Calculated properties

Within PBEsol, the perovskite phase of BaSnO3 ((111) film at 0% biaxial strain, space group R-3c, pseudocubic axes a ≤ b ≤ c, single domain at 0 K and fixed strain) (remark: not checked against measurements; its symmetry isn't settled; the gap is narrow, which makes responses unsure) is found to have a smallest principal static dielectric constant εs,min of 21.0, a middle principal value of the diagonalised static permittivity tensor of 21.0 and a static dielectric constant κ along the highest-permittivity principal axis of 22.2.
The antiphase boundary on (110) in ZnTe (F-43m) (after sliding sideways from the ideal structure, with 2×10²⁰ free electrons per cm³) was studied in r2SCAN (remark: not checked against measurements), where its fault energy per unit area equals 1113 mJ/m².
Within r2SCAN, an O atom (bonded to 1 In, 1 Ga and 1 Zn; to 1 In, 1 Ga and 2 Zn without the defect; 3.08 Å from the defect) at interstitial H (charge -1; as H on metal; nearest metals Ga at 1.6 Å, Ga at 2.4 Å, Zn at 2.5 Å, Zn at 3.0 Å and In at 3.5 Å) in amorphous InGaZnO_x (In/Ga/Zn molar ratio 2/2/1) (remark: such values missed their lab check; a learned potential made the glass; usually not the lowest form at this charge; includes a lasting rearrangement of the glass) is found to have a ¹⁷O quadrupolar coupling constant C_Q of 5.11 MHz and a quadrupolar asymmetry parameter ηQ of 0.39.
Within r2SCAN, a Ga atom (neighbours O at 1.84, 1.90 and 1.91 Å; nearest metal Ga at 2.82 Å; 1.92 Å from the defect) with the most spin in its sphere at an O vacancy holding one H (charge 0; as H on metal; the missing O was bonded to 3 Ga; nearest metals Ga at 1.7 Å, Ga at 1.9 Å, Ga at 2.2 Å, Zn at 3.1 Å and Ga at 3.1 Å) in amorphous oxide of Ga and Zn in the atomic ratio 2:1 (remark: a learned potential made the glass; this form is never the stable one in HSE06) is found to have a s-orbital spin population in the atom's PAW sphere of 0.124 electrons, a p component of the local spin magnetization in the PAW sphere of 0.105 electrons and a spin-up minus spin-down d occupation in the atom's PAW sphere of 0.006 electrons.
Within PBEsol ΔSCF on r2SCAN geometries, V_O in ordered Hf0.5Zr0.5O2 (Pc, No. 7) (polar orthorhombic phase, Hf and Zr in alternate (001) planes, charge -2, on the O site with 2 Hf at 2.13 to 2.25 Å and 2 Zr at 2.13 to 2.26 Å, atom: Hf with 6 O at 2.06 to 2.25 Å, 2.1 Å from the defect) (remark: such values missed their lab check, which had only other elements; the frozen core may make Hf's shifts 10 to 20% too large) is found to have a Hf 4f BE shift vs. pristine crystal of -1.61 eV.
Within ωB97M(2)//PBE0-D3(BJ), the gas-phase reaction SiCl3OCH3 → SiCl3OCH2 + H (remark: not checked against measurements) is found to have a molar reaction enthalpy at 298 K of 415.0 kJ mol⁻¹.
Within CCSD(T)//ωB97X-D3(BJ), dissociative electron attachment to gas-phase HCOOH producing HCO⁻ and OH (parent molecule: formic acid) (remark: not checked against measurements) is found to have a thermochemical threshold at 0 K of 4.30 eV.
Within r2SCAN ΔSCF on HSE06 geometries, a Si atom (bonded to 4 N at 1.65 to 1.85 Å; 5.1 Å into the amorphous Si3N4 from the interface at the metal face (0001) of Al0.25Ga0.75N) in a stack of Si3N4 on the polar planes of Al0.25Ga0.75N (remark: atoms' shifts narrowly missed their lab check; one small model of the interface; the frozen core made Si's shifts 12% too large in test molecules) is found to have a Si 2p core-electron binding energy shift (ΔCEBE), with the a-Si3N4 interior average set to zero of 0.28 eV.
Within HSE06, an adatom of F on free-standing monolayer 1T-HfSe2 (remark: depends on the cell's size; not checked against measurements) is found to have a formation enthalpy of the neutral defect with respect to F2(g) of -1.83 eV.
Li on Ga's site in wurtzite GaN (P63mc) (charge +1, spin 3/2, about Cs symmetry, nucleus: Ga with 4 N at 1.93 to 1.96 Å, 1.96 Å from the atom with the most spin, mean of 2 alike) was studied in PBEsol on HSE06 geometries (remark: a lower, rearranged state exists; the ground state is unsure; the isotropic part lacks core polarization), where its gallium-69 contact hyperfine constant equals -24.4 MHz and its b(⁶⁹Ga) (axial hf term, A∥ = a + 2b) equals 0.76 MHz.
A C atom (in C4F4; bonded to 2 C, and to Zr of the surface) of reacted hexafluorobutadiene (split into C4F4 (on O and Zr) and 2 × F (on Zr)) on bare (-111) surface of monoclinic ZrO2 (coverage 0.75 per nm²) was studied in r2SCAN on r2SCAN+rVV10 geometries (remark: other products may be lower; less sure, as electrons probably drifted into a level that the hole pulls down), where its Bader atomic charge q(C) in the core-hole final state, hole charge counted equals -1.11 e and its increase in the adsorbate's Bader electron population with the core hole (an overestimate of the charge transfer) equals 0.41.
Within r2SCAN+rVV10, magnesium-doped tetragonal HfO2 (space group P42/nmc) with Mg on 3.12% of its cation sites and compensating vacancies on 1.56% of its O sites (clamped to the polar phase's (111) plane at +2% biaxial strain, in its own lowest orientation, one quasi-random Hf31MgO63 cell) (remark: the tetragonal cell is distorted, and is tetragonal only on average) is found to have a mean Bader charge on Mg atoms of 1.77 e, a mean Bader charge on Hf atoms of 2.73 e and a mean Bader charge on O atoms of -1.37 e.
Within rev-vdW-DF2 on r2SCAN+rVV10 geometries, one NO molecule in hydrogenated amorphous carbon (a-C:H) with 36% H (modelled as C96H54) (at one cell's lowest site, centred 2.84 Å from the nearest atom of the undisturbed glass, closest contact N to H 2.58 Å) (remark: not checked against measurements; the glass is a bond-switching model; the search can miss sites where the gas takes an electron or reacts) is found to have a solution energy E_sol (gas-phase reference, negative = bound) of -0.42 eV.
Within RPBE on r2SCAN+rVV10 geometries, a wurtzite AlN(0001) film sandwiched between two Mo(110) electrodes under short-circuit boundary conditions (12 cation planes thick, bcc Mo strained to fit the film, abrupt single-domain model) (remark: not checked against measurements) is found to have an out-of-plane electric field Ez inside the film (negative if antiparallel to P) of 2.2 MV/cm.
gaseous InCl3(NHMe2)⁻ (doublet, anion of: trichloro(dimethylamine)indium) was studied in ωB97X-D3(BJ), where its largest Cl–In–N bond angle equals 85 degrees.
The V_Ta–O complex in N1 Ta1 (P-62m, No. 189) (the lowest of the inequivalent Ta sites) was studied in RPBE on rescaled r2SCAN geometries (remark: not checked against measurements), where its base-10 logarithm of the number of vacancies per host atom needed to bind half of the oxygen atoms at 100 °C equals -5.1, its base-10 logarithm of the number of vacancies per host atom needed to bind half of the oxygen atoms at 400 °C equals -3.2 and its base-10 logarithm of the number of vacancies per host atom needed to bind half of the oxygen atoms at 800 °C equals -2.4.
Within r2SCAN, Sn_La in hexagonal La2O3 (charge +1, on the O site with 4 La at 2.37 to 2.45 Å) is found to have a Bader charge of one La atom 5.4 Å from the defect center of 2.10 e.
Within rev-vdW-DF2//r2SCAN+rVV10, SiMe3Cl adsorbed on bare Si0.5Ge0.5(100), with buckled dimers (p(2×2)) (coverage 0.82 per nm², reacted: split into SiC3H9 (on Ge) and Cl (on Si), 1 Si-Cl bond opened) (remark: the same calculation in r2SCAN+rVV10 missed its lab check; one random arrangement of the alloy; other products may be lower) is found to have an energy change on reactive adsorption of the gas-phase molecule (negative if exothermic) of -1.70 eV.
the gas-phase reaction InEt2(hmds) → InEt(hmds) + Et (hmds: bis(trimethylsilyl)amido) was studied in r2SCAN-D4//PBE0-D3(BJ) (remark: not checked against measurements), where its bond strength as the dissociation enthalpy at T = 298 K equals 208.4 kJ mol⁻¹.
Within rev-vdW-DF2, CH2C(CH)O(ads) → CH2C(C)O(ads) + H(ads) on the Ru(0001) surface (remark: not checked against measurements) is found to have a reaction energy relative to isolated adsorbed species, without coadsorbate interactions of -0.27 eV.
barium-doped tetragonal ZrO2 (space group P42/nmc) with Ba on 3.12% of its cation sites and compensating vacancies on 1.56% of its O sites (clamped to the polar phase's (111) plane at -3% biaxial strain, in its own lowest orientation, one quasi-random Zr31BaO63 cell) was studied in r2SCAN+rVV10 (remark: the tetragonal cell is distorted, and is tetragonal only on average), where its effective coordination number around Ba equals 7.2, its mean Ba bond length equals 2.584 Å, its effective coordination number around Zr equals 6.3, its mean Zr bond length equals 2.134 Å, its effective coordination number around O equals 3.2 and its mean O bond length equals 2.138 Å.
Within r2SCAN ΔSCF on r2SCAN+rVV10 geometries, a surface Co atom (bonded to 7 Si, and to N of the adsorbate; 0.6 Å below the adsorbate-free surface's top heavy atom) beside intact adsorbed N2O on (111)-oriented CoSi2 with a bare surface ending in the atomic planes Si, Co, Si (coverage 0.91 per nm²) (remark: its lab check passed, but had no case like this; its calibration, in a metal, may not carry over; at best metastable, as a reacted form is lower) is found to have a Co 2p3/2 core-level binding energy (CLBE, Fermi-level reference, aligned to one measured peak) of 778.61 eV.
Within HSE06 on r2SCAN geometries, a Zn atom (bonded to 5 O; 3.59 Å from the defect) at interstitial H (charge -1; as a hydroxyl; nearest metals In at 2.5 Å, Ga at 2.5 Å, Ga at 2.6 Å, Zn at 2.6 Å and In at 3.1 Å) in amorphous InGaZnO4 of low density (5.53 g/cm³) (remark: such values missed their lab check; a learned potential made the glass; metals trap two of the electrons, and in HSE06 such forms are almost never as stable as charge +1; includes a lasting rearrangement of the glass) is found to have a ⁶⁷Zn NMR quadrupolar coupling parameter C_Q of -24.7 MHz.
the gas-phase dissociation Ti(iPr)(OMe)3⁻ → Ti(iPr)(OMe)2⁻ + OCH3 was studied in ωB97M-V//ωB97X-D3(BJ) (remark: not checked against measurements; a ground state's spin is unsure), where its E_diss at 0 K equals 4.49 eV.